W6Mn6C (Fd-3m); PBE; largest local magnetic moment (spin contribution) 0.000 μB
SrNi4Ga8 (I4/mmm); PBE; largest local magnetic moment (spin contribution) 0.000 μB
Cr4GaSe8 (F-43m); r2SCAN; largest local magnetic moment (spin contribution) 2.297 μB
CaFe2S4 (I41/amd), at 9 GPa; PBEsol; largest local magnetic moment (spin contribution) 0.983 μB
SrMn2VO6 (C2/m); r2SCAN; largest local magnetic moment (spin contribution) 3.900 μB
cubic Co3O4; HSE06; largest local magnetic moment (spin contribution) 2.634 μB [observed: ordered moment = 3.25 μB (for Co, 4.2 K, Co2+ site)]
Gd2PtNiP2 (Pmc21); PBE+U; largest local magnetic moment (spin contribution) 6.920 μB
Pb2ZrRuO6 (P4/mmm); PBEsol (remark: doubtful); largest local magnetic moment (spin contribution) 0.970 μB
CaZrV2O8 (I-4m2); r2SCAN; largest local magnetic moment (spin contribution) 0.000 μB
CrNiFe4O8 (Imm2); r2SCAN; largest local magnetic moment (spin contribution) 4.070 μB
CaFeSi2O6 hedenbergite, spins ferromagnetic; PBE; largest local magnetic moment (spin contribution) 3.755 μB
CaMnTe2 (C2/m); revPBE; largest local magnetic moment (spin contribution) 4.176 μB; hole eff. mass (directional harmonic avg.) 0.397 m_0
EuCd2Ag3 (Cmmm); LDA (VWN); largest local magnetic moment (spin contribution) 6.758 μB
Li2Cr3TeO8 (R-3m), +0.75% biaxial strain in the (10-10) plane; PBEsol; largest local magnetic moment (spin contribution) 2.672 μB; strain-induced change in total energy 0.798 meV atom⁻¹; direction-averaged in-plane stress σip (positive for tension) 1.867 GPa
AgCrSe2 (R-3m), on the lattice of NaCrSe2; r2SCAN; largest local magnetic moment (spin contribution) 3.231 μB [observed: unstrained AgCrSe2 (R3m): ordered moment = 2.55 μB (for Cr, powder neutron diffraction)]
SrCaV2O6 (Cmcm); PBE+U; largest local magnetic moment (spin contribution) 0.950 μB
CaTi2Sn2 (P4/nmm); SCAN; largest local magnetic moment (spin contribution) 1.621 μB
Rb3CrO3 (P213); r2SCAN; largest local magnetic moment (spin contribution) 2.680 μB
Li6CoCl8 Suzuki phase, -0.8% biaxial strain in the (111) plane; PBE; largest local magnetic moment (spin contribution) 2.497 μB; strain-induced change in total energy 0.567 meV atom⁻¹; direction-averaged in-plane stress σip (positive for tension) -0.523 GPa
Mo3ReS4Se4 (P-6m2), +2% biaxial strain in the (0001) plane; PBE+D3(BJ) (remark: doubtful); largest local magnetic moment (spin contribution) 0.165 μB
LiNiO2 (I41/amd); PBE (remark: doubtful); largest local magnetic moment (spin contribution) 0.732 μB
HgCr2S4 (Fd-3m); LDA (VWN); largest local magnetic moment (spin contribution) 2.801 μB [observed: ordered moment = 2.71 μB (for Cr, 4.2 K)]
MgFeCr4O8 (Imm2), +0.75% uniaxial strain along [100]; r2SCAN; largest local magnetic moment (spin contribution) 3.566 μB
TmAu (Pm-3m); r2SCAN; largest local magnetic moment (spin contribution) 1.490 μB